Q: What does PET-MAD-S 1.6 (machine-learned potential) give for Ga6N2As3Sb (Cm)?
A: The bulk modulus is 84 GPa.

Task: estimate the GFN1-xTB (tight binding) result for Al2Ga2PAs3 (Amm2).
Answer: bulk modulus 63 GPa

Task: estimate the rev-vdW-DF2 result for Pb4Te3Se (Pm-3m).
Answer: bulk modulus 43 GPa

Q: What does PET-MAD-S 1.6 (machine-learned potential) give for SnAlMg6 (P-6m2)?
A: The bulk modulus is 44 GPa.